DFT results

HSE06 run on monoclinic hafnium(IV) oxide in P2₁/c, Va_O-Y_Hf associate, charge 0, spin 1/2, on the O site with 3 Hf at a mean 2.08 Å, about C1 symmetry, nucleus: Hf with 6 O at 2.03 to 2.22 Å, with the most spin (remark: hardly checked against measurements for such a metal; the orbital term is left out, and may be large; the isotropic part lacks core polarization) finished: isotropic hyperfine coupling constant of ¹⁷⁷Hf = 173 MHz, dipolar ¹⁷⁷Hf hyperfine coupling constant T (A∥ = a_iso + 2T) = 14.1 MHz